layered hexagonal (held flat) AlN with Mg on 16.7% of the cation sites and Ta on 8.33% of the cation sites (clamped to the wurtzite phase's (0001) plane at +1% biaxial strain, one quasi-random Al36Mg8Ta4N48 cell) was studied in r2SCAN (remark: not checked against measurements), where its unit-cell parameter a equals 3.216 angstrom and its c-axis lattice constant equals 4.393 angstrom.
Within PBE0-D3(BJ)//ωB97X-D3(BJ), the gas-phase dissociative electron attachment e⁻ + CFBr → CF + Br⁻ (remark: not checked against measurements) is found to have a thermochemical onset at 0 K of -0.50 eV.
SnO2 (P42/mnm) with Ti on 6.25% of the Sn sites (1.7×10²¹ cm⁻³) (periodic array of neutral dopants, at the undoped r2SCAN lattice, no spin-orbit coupling) was studied in LAK on r2SCAN geometries (remark: not checked against measurements), where its zone-folding-corrected conduction-band group velocity relative to the undoped band's, at the Fermi level that one electron per dopant would give equals 0.97, its Bloch character of the unfolded conduction band at the filling level for one electron per dopant atom equals 90 %, its Ti-projected weight of the conduction band at the E<sub>F</sub> expected for one electron per dopant equals 3.7 % and its wavefunction weight of the undoped conduction band on the replaced atom, at the nominal Fermi level for one electron per impurity atom equals 3.4 %.
Within HSE06, Au on Si's site next to C on Si's site in diamond cubic Si (Fd-3m) (charge -1, spin 1, about C3v symmetry, nucleus: Si with 3 Si at 2.35 Å and 1 Au at 2.47 Å, 2.47 Å from the atom with the most spin, mean of 3 alike) (remark: the isotropic part lacks core polarization) is found to have an isotropic HFCC of ²⁹Si of -95.3 MHz and a ²⁹Si anisotropic hyperfine parameter b (with A∥ = a + 2b) of -14.5 MHz.
Within RPBE//rev-vdW-DF2, SiHF<sub>3</sub>/Ti<sub>5</sub>Si<sub>3</sub>(0001) with mixed Si/Ti termination (remark: the same calculation in rev-vdW-DF2 missed its lab check; the program warned about an electronic state) is found to have an E<sub>ad</sub> (negative = bound) of -1.04 eV and a formation energy referenced to gas-phase HF, SiH<sub>4</sub> and H<sub>2</sub> of -4.56 eV.
Cu replacing Si in 4H-carborundum (P6<sub>3</sub>mc) (polytype 4H, site Si(h), charge state 0, 3 unpaired e⁻, defect conc. 1E20/cm³) was studied in PBEsol (partly with r2SCAN force constants) + T-matrix and Boltzmann transport (remark: the same calculation in r2SCAN missed its lab check; leaves out scattering by the defect's spin or reorientation; from a small supercell, whose images affect the defect strongly), where its mean phonon scattering rate at 2 THz due solely to defect-induced IFC changes equals 0.14 ns⁻¹, its mean phonon scattering rate at 3 THz due solely to defect-induced IFC changes equals 0.71 ns⁻¹, its mean phonon scattering rate at 4 THz due solely to defect-induced IFC changes equals 2.4 ns⁻¹, its mean phonon scattering rate at 6 THz due solely to defect-induced IFC changes equals 26 ns⁻¹, its mean phonon scattering rate at 8 THz due solely to defect-induced IFC changes equals 120 ns⁻¹ and its mean phonon scattering rate at 12 THz due solely to defect-induced IFC changes equals 89 ns⁻¹.
Within PBEsol + Boltzmann transport with a constant relaxation time, tetragonal Ga<sub>2</sub>Ta<sub>3</sub> (P4/mbm) (crystal structure from r2SCAN) (remark: the same calculation in r2SCAN missed its lab check on Hall coefficients for a constant mean free path; so anisotropic that a polycrystal's value can lie far from the mean) is found to have an ordinary low-field Hall coefficient R<sub>H</sub> for B ∥ a at 295 K (negative for electrons) of 3.24 ×10⁻¹⁰ m³/C, a low-field ordinary Hall coefficient R<sub>H</sub> at 295 K for B ∥ c of -0.175 ×10⁻¹⁰ m³/C and an ordinary Hall coefficient R<sub>0</sub> in the weak-field limit at 295 K, averaged over directions (negative for electron-like carriers) of 2.10 ×10⁻¹⁰ m³/C.
monoclinic hafnium(IV) oxide (P2<sub>1</sub>/c) (monoclinic baddeleyite phase, a < b < c, β = 100°, sheared on the (110) plane in the [00-1] direction, other stresses relaxed to zero) was studied in r2SCAN, where its length of the most stretched Hf–O bond at 0% shear strain equals 2.231 angstrom, its length of the most stretched Hf–O bond at 1.4% shear strain equals 2.248 angstrom, its length of the most stretched Hf–O bond at 3.5% shear strain equals 2.274 angstrom, its length of the most stretched Hf–O bond at 7% shear strain equals 2.334 angstrom, its length of the most stretched Hf–O bond at 8.8% shear strain equals 2.376 angstrom and its length of the most stretched Hf–O bond at 10.5% shear strain equals 2.442 angstrom.
The reaction BuPO3H2 → O2P(OH)Bu* + H* (by O-H scission, opening one of the surface's Si-O bonds; BuPO3H2 = butylphosphonic acid) on methylated amorphous SiO2 (a model of SiOCH), with 2.8 Si-CH3 and 1.4 OH per nm² (1.45 nm² cell, gas at 10 Pa) was studied in transition-state theory on r2SCAN+rVV10 (remark: this method missed its lab check on sticking probabilities; a lower path may exist; one patch of a glass that a learned potential made; the slab may have a lower form; with estimated vibrations), where its log10 of the prefactor of the reaction from the adsorbed state in s⁻¹ at 250 °C equals 11.7 and its log10 k<sub>fwd</sub> (k<sub>fwd</sub> in s⁻¹, adsorbed reactant) at 250 °C equals -4.0.
HF/a-InGaZnO<sub>4</sub> (coverage 1.7 nm⁻², clean starting surface) (surface unit cell of 1.16 nm²) was studied in r2SCAN+rVV10 (remark: a rebuilt layer, which a real surface needn't reach; one patch of a glass that a learned potential made), where its E<sub>VBM</sub> − E<sub>vac</sub> for the upper half of the slab equals -6.74 eV and its conduction band minimum of the slab's upper half relative to vacuum equals -4.78 eV.
An O atom (bonded to 1 In and 2 Ga; 2.76 Å from the defect) at interstitial H (charge -1; as a hydroxyl; nearest metals Ga at 2.3 Å, Zn at 2.3 Å, In at 2.6 Å, Ga at 2.8 Å and Ga at 3.0 Å) in amorphous In-Ga-Zn oxide (In:Ga:Zn = 1:2:1) was studied in LAK on r2SCAN geometries (remark: such values missed their lab check; a learned potential made the glass; it may ionize in a larger cell; metals trap two of the electrons, and in HSE06 such forms are almost never as stable as charge +1), where its C_Q (e²qQ/h) of ¹⁷O equals 6.18 MHz.
Au_3 cluster adsorbed on Mo(110) (lowest-energy structure found, unreacted with the surface) was studied in r2SCAN+rVV10 (remark: this method missed its lab check), where its per-atom dissociation energy of the supported cluster into isolated adatoms equals 0.06 eV, its single-atom removal energy, referenced to an isolated adatom on the surface equals 0.11 eV, its energy per atom above the bulk-metal reference equals -0.38 eV and its cohesive energy per atom of the adsorbed cluster, including its bonding to the surface, vs. free atoms (positive = bound) equals 4.20 eV.
Within harmonic transition-state theory on RPBE//rev-vdW-DF2, the loss of one F atom from adsorbed SiFCH3 to the Co/Si-terminated CoSi(100) surface, leaving SiCH3* and F* is found to have a log10 of the rate constant of the forward reaction in s⁻¹ at 200 °C of 5.0, a log10 of the rate constant of the forward reaction in s⁻¹ at 300 °C of 6.2, a log10 of the rate constant of the forward reaction in s⁻¹ at 400 °C of 7.0 and a log10 of the reverse reaction rate per site in s⁻¹ at unit coverages and 300 °C of 9.7.
the reactant complex of the gas-phase abstraction Ru(PhEt)(chd) + OH → Ru(cyclo[C(CHCH3)CHCHCHCHCH])(chd) + H2O (doublet; PhEt: ethylbenzene, chd: 1,3-cyclohexadiene) was studied in PW6B95-D3(BJ)//ωB97X-D3(BJ) (remark: not checked against measurements), where its relative enthalpy at 298 K (vs. separated reactants) equals -136.6 kJ mol⁻¹.
A vacant N site in sinoite (disilicon dinitride oxide) (charge state +1) was studied in r2SCAN (remark: the vacancy's electrons may be shared out unevenly), where its Bader atomic charge at a single Si site (distance to defect centre: 3.2 Å) equals 3.13 e, its Bader atomic charge at a single Si site (distance to defect centre: 3.3 Å) equals 3.13 e, its Bader atomic charge at a single Si site (distance to defect centre: 3.5 Å) equals 3.13 e and its Bader atomic charge at a single O site (distance to defect centre: 3.5 Å) equals -1.64 e.
Within CCSD(T)//ωB97X-D3(BJ), the gas-phase dissociative ionization e⁻ + SiEtF2 → SiF2⁺ + C2H5 + 2 e⁻ (remark: not checked against measurements) is found to have a thermochemical onset at 0 K of 12.36 eV.
Within HSE06 ΔSCF on r2SCAN geometries, Ga replacing Sn in rutile tin(IV) oxide (charge -1, atom: O with 1 Ga at 2.01 Å and 2 Sn at 2.03 to 2.05 Å, 2.0 Å from the defect) (remark: such values missed their lab check) is found to have an O 1s binding energy shift with respect to the pristine bulk of -0.77 eV.
Within r2SCAN+rVV10, the band of the symmetric P-H stretch of PH2 bonded to P (one mode per cell) at the reacting site after the step PH3(g) + H* → PH2* + H2(g) (at a surface P atom; with one H on each dimer) on H-covered In0.5Ga0.5P(001)-2×2 (1.3 nm² supercell) (remark: the product may have lower forms) is found to have an average length of the stretching bonds of 1.421 angstrom and a Cartesian interatomic force constant along the bond of 19.8 eV/Å².
Within LDA, the In<sub>2</sub>Se<sub>3</sub> monolayer (α-In<sub>2</sub>Se<sub>3</sub> type) (in a form that is polar, but stacked as AbBaC, on its own relaxed lattice) (remark: not checked against measurements) is found to have a relative energy with respect to the polar structure of 10.61 meV per 5-atom cell.
Within ωB97M-V without VV10//ωB97X-D3(BJ), gaseous FeH(CO)2 (name: dicarbonylhydridoiron) (remark: a ground state's spin is unsure) is found to have an electric dipole moment of 2.63 D.
Within optB88-vdW//rev-vdW-DF2, the reaction Ti(N(CH3)2)Cl* → TiCl* + N(CH3)2* on Al-terminated γ-TiAl(110) (remark: the same calculation in rev-vdW-DF2 missed its lab check) is found to have an activation energy (E<sub>a</sub>) relative to the adsorbed reactant state of 1.11 eV.
Within transition-state theory on rev-vdW-DF2//r2SCAN+rVV10, the reaction Ru(tmm)(CO)3 → Ru(tmm)(CO)2* + CO* (Ru(tmm)(CO)3 = tricarbonyl(trimethylenemethane)ruthenium) at a full inhibitor layer of methanesulfonic acid (bound by MeSO3H → CH3SO3* + ½ H2; 5.7 per nm²), less one molecule per cell, on clean Ru(0001) (in-plane cell area 1.57 nm², pressure of the gas 10 Pa) (remark: not checked against measurements; a structure isn't fully relaxed; a surface atom is drawn up, over an unknown barrier; from a constrained structure, not a true saddle; the inhibitors move aside, over an unknown barrier; with estimated vibrations) is found to have a log10 k<sub>fwd</sub> (k<sub>fwd</sub> in s⁻¹, adsorbed reactant) at 250 °C of -26.0.
Within r2SCAN+rVV10, Al_3/Ge(100)-p(2×2), clean, asymmetric dimers (lowest-energy non-flat-lying structure) is found to have a r<sub>min</sub>(Al-Al) within the cluster of 2.64 angstrom, a shortest adsorbate–Ge(surface) distance of 2.51 angstrom, a sum of the Bader charges of the cluster atoms of 2.01 e, a net Hirshfeld spin moment of the cluster of 0.4 μB and an adhesion energy of the cluster to the support, without cluster relaxation energy (positive = attractive) of 4.91 eV.
Within transition-state theory on RPBE//r2SCAN+rVV10, the reaction Si (adatom) + Al (top layer) → Si (top layer) + Al (adatom) (an adatom's exchange into the top layer) on clean AlN (11-20) (surface cell area 1.07 nm²) (remark: not checked against measurements; its electronic state is in doubt) is found to have a lg(k/s⁻¹) at 1100 °C of 7.5, a lg(k/s⁻¹) at 1350 °C of 8.4 and a lg(k/s⁻¹) at 1600 °C of 9.1.
The reaction SiH4(g) → SiH3* + H* (dissociative adsorption; SiH3 goes to the As atom and H to the Ga atom) at the two atoms of one dimer (bare Ga and bare As) on bare GaAs (001) face with the α variant of the centered 4×4 reconstruction (the block's central dimer, A<sub>cell</sub> = 1.28 nm²) was studied in r2SCAN+rVV10, where its TS distance between the Si and As atoms that become bonded equals 2.68 angstrom, its TS distance between the H and Ga atoms that become bonded equals 1.70 angstrom, its TS bond length of the Si–H bond that is cleaved equals 1.78 angstrom and its lower bound on the size of the imaginary frequency along the reaction coordinate at the TS equals 346 cm^-1.
Within rev-vdW-DF2, the surface reaction Al(CH<sub>3</sub>O)I_ads → AlI_ads + CH<sub>3</sub>O_ads on Al<sub>3</sub>Ta(110), Al termination (remark: this method missed its lab check; the saddle has no imaginary mode on a rigid slab) is found to have an activation energy (E<sub>a</sub>) relative to the adsorbed reactant state of 0.72 eV.
gaseous TiCl2(OEt)⁻ (triplet, anion of: dichloro(ethoxo)titanium) was studied in ωB97X-D3(BJ), where its Ti–Cl interatomic distance (central atom to ligand) equals 2.377 angstrom, its R_Ti–O equals 1.859 angstrom, its θ(Cl–Ti–Cl) equals 114 °, its minimum Cl-Ti-O angle equals 122 ° and its maximum bond angle θ(Cl-Ti-O) equals 124 °.
The reaction C6H6N* + H2 → aniline + H* at a full inhibitor layer of aniline (bound by aniline → C6H6N* + ½ H2; 2.0 per nm²) on clean Co(0001) (in-plane cell area 1.47 nm², pressure of the gas 10 Pa) was studied in transition-state theory on optB88-vdW//r2SCAN+rVV10 (remark: r2SCAN+rVV10 missed its lab check on layers' densities and losses; the loss may only thin the layer), where its log10(r<sub>net</sub> / s⁻¹) per site at 150 °C, competing reactions neglected equals -2.4, its log10(r<sub>net</sub> / s⁻¹) per site at 250 °C, competing reactions neglected equals -1.5, its log10(r<sub>net</sub> / s⁻¹) per site at 350 °C, competing reactions neglected equals -0.8 and its log10(r<sub>net</sub> / s⁻¹) per site at 450 °C, competing reactions neglected equals -0.4.
Within r2SCAN+rVV10//rev-vdW-DF2, SiH<sub>3</sub>* → SiH<sub>2</sub>* + H* on Si-terminated TiSi(210) (b < c < a) (remark: the same calculation in rev-vdW-DF2 missed its lab check) is found to have an activation energy (E<sub>a</sub>) relative to the adsorbed reactant state of 0.27 eV.
Within transition-state theory on optB88-vdW//r2SCAN+rVV10, tetrakis(dimethylamido)titanium adsorbed on a full inhibitor layer of aniline (bound by aniline + OH* → C6H6N* + H2O; 2.7 per nm²), less one molecule per cell, on amorphous TiO<sub>2</sub> with 4.1 OH per 100 Å² of surface (in-plane cell area 1.46 nm², pressure of the gas 10 Pa) (remark: not checked against measurements; one patch of a glass that a learned potential made; with estimated vibrations) is found to have a common logarithm of the fraction of sites occupied by the intact molecule at equilibrium at 250 °C, disregarding reactions of -0.9.
An O atom (bonded to 3 Zn; 2.86 Å from the defect) at interstitial H (charge -1; as H on metal; nearest metals Zn at 1.7 Å, Zn at 1.7 Å, Zn at 2.8 Å, Ga at 2.8 Å and Zn at 3.1 Å) in amorphous gallium zinc oxide with an atomic Ga:Zn ratio of 1:2 was studied in r2SCAN (remark: such values missed their lab check; a learned potential made the glass; usually not the lowest form at this charge), where its C_Q (e²qQ/h) of ¹⁷O equals 4.94 MHz and its η<sub>Q</sub> equals 0.33.
cubic SnPdMgLi (F-43m) (crystal structure from r2SCAN) was studied in LAK + Boltzmann transport with a constant mean free path (remark: the same calculation in r2SCAN missed its lab check), where its apparent charge-carrier density from the modulus of the mean Hall constant at 295 K equals 2.40 ×10²² cm⁻³ and its ratio of Hall mobility to mean free path (in nm) at 295 K equals 2.15 cm2/V·s.